DFT results

Calculations on monoclinic Sc6Sb2TeSe3 (space group C2/m, monoclinic) with DFT (r2SCAN) yield a density of states at the Fermi level with spin-orbit coupling of 0.49 per eV per atom.
With DFT (r2SCAN), we obtain for monoclinic Sn2Au7Ca2 (space group C2/m, monoclinic) a density of states at the Fermi level with spin-orbit coupling of 0.39 per eV per atom.
Calculations on rhombohedral Sn4AgCu2 (space group R-3m, rhombohedral) with DFT (r2SCAN) yield a density of states at the Fermi level with spin-orbit coupling of 0.36 per eV per atom.
Calculations on Mg2Sn2Bi (space group P21/m) with r2SCAN+rVV10 yield a density of states at the Fermi level with spin-orbit coupling of 0.39 per eV per atom.
With DFT (r2SCAN), we obtain for rhombohedral Au2PdMg4Li (space group R-3m, rhombohedral) a density of states at the Fermi level with spin-orbit coupling of 0.29 per eV per atom.
With r2SCAN+rVV10, we obtain for orthorhombic SnAuTe (space group Pmn2_1, orthorhombic) a density of states at the Fermi level with spin-orbit coupling of 0.44 per eV per atom.
With r2SCAN+rVV10, we obtain for orthorhombic Pu2NiCsSe4 (space group Cmcm, orthorhombic) a density of states at the Fermi level with spin-orbit coupling of 0.34 per eV per atom.
With r2SCAN+rVV10, we obtain for hexagonal AuRbTe (space group P6_3/mmc, hexagonal) a density of states at the Fermi level with spin-orbit coupling of 0.018 per eV per atom.